Calculated properties

GGA-PBEsol gives Hf8W in I4/mmm a lowest zone-centre optic mode frequency (negative when imaginary) of -49.48 cm^-1.

GGA-PBEsol predicts that NiPt7 in Fm-3m (under uniaxial strain of -1% in the [111] direction) has an electronic DOS in a window of about ±0.2 eV centered on the Fermi energy of 1.659 states/eV per atom, a spin polarisation near the Fermi level of -25.70 %, a largest local magnetic moment (spin contribution) of 0.900 μB, an energy difference ΔE with respect to the unstrained lattice of 1.148 meV atom⁻¹ and an axial stress under uniaxial loading (tensile positive) of -2.647 GPa.

GGA-PBEsol gives Hf2Co2Cu in P4/mbm a bulk modulus of 166 GPa.

vdW-DF2 predicts that Co3PdPt2 in Amm2 (FM state) has an electronic DOS in a window of about ±0.4 eV centered on the Fermi energy of 1.093 states/eV per atom, a spin polarisation near the Fermi level of -60.71 % and a largest local magnetic moment (spin contribution) of 1.846 μB.

evGW0@r2SCAN gives Al2In3P3Sb2 in Imm2 a theoretical minimum vertical band gap of 1.236 eV.

r²SCAN gives Fe5Ni7 in C2/m a magnetic moment of 1.57 μ_B/atom.

SevenNet-l3i5 (machine-learned potential) predicts that Cu6Ni in C2/m (under uniaxial strain of -0.75% in the [010] direction) has an energy difference ΔE with respect to the unstrained lattice of 0.258 meV atom⁻¹ and an axial stress under uniaxial loading (tensile positive) of -0.948 GPa.

SevenNet-0 (machine-learned potential) gives AlB2-type TiB2 in P6/mmm (+2.25% shear strain between [1-100] and [11-20]) an energy difference ΔE with respect to the unstrained lattice of 1.750 meV atom⁻¹ and a stress in shear of 2.903 GPa.

HSE06+BSE gives CSe2 in Pnma an exciton binding energy (lowest direct state) of 2.225 eV.

PET-OMat-S (machine-learned potential) gives C2GaV3 in P63/mmc a volume of 11.1 Å^3/atom.

SevenNet-l3i5 (machine-learned potential) predicts that Cs2La2SSe3 in P3m1 has an elastic tensor component C44 of 12.85 GPa, a Hill-averaged Poisson ratio of 0.290, an isotropic aggregate VP of 3.198 km s⁻¹, a shear sound speed (polycrystalline) of 1.739 km s⁻¹ and an elastic Debye temperature θD of 174.9 K.

GGA-PBEsol predicts that CaB2S4 in I4/m has a theoretical band-gap energy of 2.57 eV.

rev-vdW-DF2 gives BrI2 in C2 (under uniaxial strain of +0.5% in the [100] direction) a theoretical band-gap energy of 1.00 eV.

MEAM (force field) predicts that Co3Fe3Mn in Fmm2 has a volume of 11.5 Å^3/atom.

rev-vdW-DF2 predicts that SSe3Sn2 in P3m1 (at the lattice parameters of W2SSe3) has a theoretical band-gap energy of 0.00 eV.

SevenNet-0 (machine-learned potential) gives Mg4SSeTe2 in C2/m a shear modulus (VRH average) of 25.25 GPa, a polycrystalline Young's modulus (Hill) of 65.84 GPa, a Hill-averaged Poisson ratio of 0.304, an isotropic aggregate VP of 4.634 km s⁻¹, a shear sound speed (polycrystalline) of 2.461 km s⁻¹ and an elastic Debye temperature θD of 287.6 K.

GLLB-SC predicts that BePbTe4Zn2 in P3m1 has a CBM effective mass of 0.80 mₑ.

PET-MAD-S 1.6+D3(BJ) (machine-learned potential) gives Cu2HgS4Si in I-42m an elastic tensor component C44 of 36.65 GPa, a Hill-averaged Poisson ratio of 0.342, an isotropic aggregate VP of 4.662 km s⁻¹, a shear sound speed (polycrystalline) of 2.284 km s⁻¹ and an elastic Debye temperature θD of 287.0 K.

GGA-PBEsol gives BrCuLaNb2O7 in P4/mmm an electronic DOS in a window of about ±0.4 eV centered on the Fermi energy of 0.189 states/eV per atom.

PET-OMat-S (machine-learned potential) predicts that CrRu5Si4 in P4/mmm (remark: not the ground state) has an enthalpy of formation of -0.50 eV/atom.

r2SCAN+D3(BJ) gives hcp Ar in P63/mmc an E − E_fcc of 0.00 meV atom⁻¹.

r2SCAN+D3(BJ) gives Ga6Al2Se5S3 in P3m1 (+3% biaxial strain in the (0001) plane) a directional harmonic mean hole mass ⟨1/mh*⟩⁻¹ of 0.491 mₑ, an energy difference ΔE with respect to the unstrained lattice of 16.13 meV atom⁻¹ and an average in-plane normal stress (+ tensile, − compressive) of 3.588 GPa.

r2SCAN+SOC gives AsSc4Se3Te in P1 (Cm configuration) an electronic DOS in a window of about ±0.4 eV centered on the Fermi energy of 0.352 states/eV per atom.

MACE-MPA-0 (machine-learned potential) predicts that LaIn2BiSe4 in P2/m (remark: without LO-TO splitting) has a maximum zone-center phonon frequency (no LO-TO splitting) of 154 cm^-1.

PET-MAD-S 1.6+D3(BJ) (machine-learned potential) predicts that Rb2Li2ZrTe4 in C222 has an enthalpy of formation of -1.22 eV/atom.

r2SCAN+rVV10 predicts that BrCl3O2Re2 in C2 has an electronic DOS in a window of about ±0.2 eV centered on the Fermi energy of 0.383 states/eV per atom.

r2SCAN+D3(BJ) predicts that Br6SnTi in C2/m has an enthalpy of formation of -1.31 eV/atom.

HSE gives Al2Ga2SeTe5 in P1 a volume of 30.9 Å^3/atom.

DFT-LDA predicts that I6K2Te in R-3 (remark: doubtful) has a directional harmonic mean hole mass ⟨1/mh*⟩⁻¹ of 1.184 mₑ.

SG4 predicts that CaGeO7SiZr in P1 (-2.4% isotropic strain within the (001) plane) has a volume of 12.6 Å^3/atom.

GGA-PBEsol gives Cr2Rh5Ru5 in P4mm (P4mm-ordered, unlike-pair fraction 62%) a volume of 13.1 Å^3/atom.

vdW-DF-C09 predicts that CaCrF6 in Fm-3m has an electronic DOS in a window of about ±0.2 eV centered on the Fermi energy of 0.935 states/eV per atom, a spin polarisation near the Fermi level of 100 % and a largest local magnetic moment (spin contribution) of 1.795 μB.